pair of neutral Ni and Os atoms in vacuum, lowest electronic state found, relative to the separate atoms; scalar-relativistic r²SCAN (remark: not checked against measurements; lacks spin-orbit coupling, which matters here); two-body interaction energy at 1 Å separation: 140.5 eV; two-body interaction energy at 1.1 Å separation: 83.51 eV; two-body interaction energy at 1.2 Å separation: 49.50 eV; two-body interaction energy at 1.3 Å separation: 29.05 eV; two-body interaction energy at 1.4 Å separation: 16.68 eV; two-body interaction energy at 1.5 Å separation: 8.775 eV
gaseous GeHI⁻, doublet, anion of: iodogermylene; ωB97X-D3(BJ); charge on the Ge atom from Hirshfeld population analysis (HPA): -0.38 e; charge on the H atom from Hirshfeld population analysis (HPA): -0.17 e; charge on the I atom from Hirshfeld population analysis (HPA): -0.45 e; Hirshfeld spin population on the Ge atom: 0.88; Hirshfeld spin population on the H atom: 0.03; Hirshfeld spin population on the I atom: 0.08
MoCl₅* on O-precovered Mo(110), 10.7 O nm⁻², 1.12 nm² cell; optB88-vdW//rev-vdW-DF2 (remark: the same calculation in rev-vdW-DF2 missed its lab check on clean surfaces; the layer rearranges into a higher form than its reference, and a lower one may exist; it may split as it lands; an adsorbed state may be short-lived; the layer has a lower arrangement that the search missed); adsorption energy relative to that on the clean surface (positive = destabilized): 3.46 eV
β-Si3N4(0001) with 6.0 NH2 and 6.0 NH per nm², surface N atom (bonded to 2 H and Si, and to Hf of the adsorbate; donating an H bond to N; 0.1 Å below the adsorbate-free surface's top heavy atom; one of 3 alike) beside the adsorbed product of the step Hf-N-H* + SiH2Cl2 → Hf-N-SiH2Cl* + HCl (earlier: HfCl4 binds at N-H and loses Cl as HCl, then NH3 replaces the grafted group's Cl with NH2, releasing HCl (three times)), coverage 0.67 per nm²; HSE06 ΔSCF on r²SCAN+rVV10 geometries (remark: its lab check passed, but had no case like this; the product may have lower forms); N 1s core-electron binding energy (CEBE) from the adsorbate-free substrate's vacuum level on a scale anchored to one measured line: 402.43 eV; E_B(N 1s) − E_B(substrate N 1s): 2.00 eV
amorphous HfO₂ surface with an OH density of 6.7 nm⁻², reaction Hf(NMe2)4 → HfC8H24N4(H)* (in which the surface's O-H bond parts, with what it took from the surface in brackets; Hf(NMe2)4 = tetrakis(dimethylamido)hafnium) at a full inhibitor layer of 1,2,4-triazole (bound by triazole + OH* → C2H2N3* + H2O; 4.2 per nm²), less one molecule per cell,, 1.19 nm² cell, gas at 10 Pa; transition-state theory on ωB97M-V//r²SCAN+rVV10 (remark: not checked against measurements; one patch of a glass that a learned potential made; with estimated vibrations); log10 of the gross forward rate per site in s⁻¹ at 250 °C, not corrected for the reverse reaction: 4.1
gas-phase dissociative ionization e⁻ + Hf(NH2)(NMe2) → Hf(NH2) + NMe2⁺ + 2 e⁻; PBE0-D3(BJ)//ωB97X-D3(BJ) (remark: not checked against measurements; a ground state's spin is unsure; the ion is taken intact, though it has a lower isomer); thermochemical threshold at 0 K: 12.53 eV
gas-phase reaction CH3C(NH)NH2 → CH2C(NH)NH2 + H; a collision-limit estimate on ωB97M(2)//PBE0-D3(BJ) with Lindemann falloff (remark: not checked against measurements); log10(k_max / s⁻¹) at 300 °C in 100 Pa N₂, with k_max an upper bound on the rate constant: -20.1
amorphous Al₂O₃ surface with an OH density of 7.2 nm⁻², reaction Mo(C6H6)2 → Mo(C6H6)* + C6H6 at a full inhibitor layer of acetic acid (bound by AcOH + OH* → C2H3O2* + H2O; 5.4 per nm²), 1.11 nm² cell; optB88-vdW//r²SCAN+rVV10 (remark: not checked against measurements; a structure isn't fully relaxed; from a constrained structure, not a true saddle; one patch of a glass that a learned potential made; the reference layer relaxed to a lower form; the slab has a lower form; the true top may be higher); E_TS relative to the separated reactants: 3.03 eV; ΔE_TS = E_TS(with inhibitor) − E_TS(without inhibitor), best site on each surface: 2.41 eV